Li4CaSe2I2 [P4/mmm] was studied in LAK, where its hole effective mass mh* harmonically averaged over directions equals 0.712 mₑ.
tetragonal WO3 [P4/nmm] (+4.5% shear strain between [001] and [110]) was studied in DFT-PBE (remark: doubtful), where its hole effective mass mh* harmonically averaged over directions equals 1.676 mₑ.
Within PBE+D3, a 2D form of Cd2PCl (+0.8% uniaxial strain in its plane, at right angles to a shortest lattice vector) is found to have an elastic strain energy of 0.254 meV/atom and an in-plane uniaxial stress (+ tensile, − compressive) of 0.250 N/m.
PtCu3Sn4 [P2/m] (-2% biaxial strain in the (010) plane) was studied in r2SCAN+SOC, where its theoretical bandgap equals 0.0 eV.
zinc-blende Si0.5Ge0.5 was studied in SCAN, where its atomic volume equals 21 Å^3/atom.
Ho2Co4Cu2P5 [I4/mmm] was studied in DFT-PBE, where its a-axis length equals 3.739 Å and its lattice parameter c equals 25.88 Å.
Within SCAN, Au3TaS2Te2 [Cmm2] (-2.4% biaxial strain in the (010) plane, other dimensions held) is found to have a theoretical bandgap of 0.9 eV.
Y6ScInN8 [P2/m] (+0.5% biaxial strain in the (001) plane) was studied in DFT-PBE, where its hole effective mass mh* harmonically averaged over directions equals 0.439 mₑ, its elastic strain energy equals 0.731 meV/atom and its average in-plane stress (tensile positive) equals 1.799 GPa.
Within DFT-PBE, FePdB2 [Pmc21] (remark: doubtful) is found to have a density of electronic states g(E) within roughly 0.2 eV on either side of the Fermi level of 0.369 states/eV per atom.
CdFeO2 [P4/mmm] was studied in DFT-PBEsol, where its density of electronic states g(E) within roughly 0.2 eV on either side of the Fermi level equals 0.533 states/eV per atom, its mean magnitude of the group velocity on the Fermi surface equals 3.517 10⁵ m/s, its spin polarization near the Fermi level equals -63.09 % and its maximum site-projected spin moment equals 2.819 μ_B.
AuBi2 [P6/mmm] was studied in DFT-PBE, where its atomic volume equals 28 Å^3/atom.
Within DFT-PBE, ZrPtSi [F-43m] (remark: without LO-TO splitting) is found to have a highest phonon wavenumber at q = 0 (without LO–TO splitting) of 254 cm^-1.